Calculated properties

hBN:C [C_B at (0,0), (1,1), (2,0) + C_N at (0,-1), (0,0), (1,1), strain (+1%, 0%)] / r2SCAN Berry phase and orbital centroids / dipole moment change on excitation: 19.5 D